Calculated properties

[HSE06-D3//r2SCAN+rVV10] SiMe4 adsorbed on α-cristobalite SiO2(101) with 4.9 single silanols per nm², adsorbed as the whole molecule, 0.61 per square nanometre (remark: the same calculation in r2SCAN+rVV10 missed its lab check): electronic adsorption energy ΔE_ads, exothermic negative = -0.49 eV
[rev-vdW-DF2] adsorbed Al(C₂H₅)₂I on Al/Sc-terminated Al₃Sc(111) (remark: this method missed its lab check; an adsorbate has partly split; some starts fell apart, so it may be short-lived): adsorbate binding energy (negative = attractive) = -2.00 eV, formation energy relative to Al(s), CH₄(g), HI(g) and H₂(g) = -0.17 eV
[rev-vdW-DF2] CH₂NH/Cu(111) (remark: this method missed its lab check): adsorbate binding energy (negative = attractive) = -0.75 eV, formation energy relative to CH₄(g), NH₃(g) and H₂(g) = 1.66 eV
[vdW-DF2] SiH(NMe2)3 adsorbed on TiN(111), with a full layer of O in the places of the next N, and H on one O in three, adsorbed as the whole molecule, 1.08 per square nanometre (remark: not checked against measurements; an idealized termination): electronic adsorption energy ΔE_ads, exothermic negative = -0.96 eV
[HSE06-D3//r2SCAN+rVV10] Sn(NMe2)4 adsorbed on β-Si3N4(0001) with 6.0 OH and 6.0 NH per nm², adsorbed as the whole molecule, 0.67 per square nanometre (remark: not checked against measurements; the surface is metastable, as it has a lower form): electronic adsorption energy ΔE_ads, exothermic negative = -1.32 eV
[HSE06-D3//r2SCAN+rVV10] atomic H adsorbed on hydroxylated monoclinic HfO₂(001) (bridging OH: 7.6 nm⁻²), coverage of 0.95 nm⁻² (remark: not checked against measurements): electronic adsorption energy ΔE_ads, exothermic negative = -0.49 eV, adsorption energy relative to ½ H₂ = 1.78 eV
[rev-vdW-DF2//r2SCAN+rVV10] SiMe3(NHSiMe3) adsorbed on hydroxylated bixbyite Y2O3(111), with 3.1 bridging OH per nm², coverage 0.52 per nm², intact (remark: not checked against measurements): electronic adsorption energy ΔE_ads, exothermic negative = -0.81 eV
[rev-vdW-DF2//r2SCAN+rVV10] acetic acid adsorbed on amorphous Al2O3 with 7.2 F per nm², adsorbed as the whole molecule, 0.90 per square nanometre (remark: not checked against measurements; one small patch, and a learned potential made the glass; the surface is metastable, as it has a lower form): electronic adsorption energy ΔE_ads, exothermic negative = -1.69 eV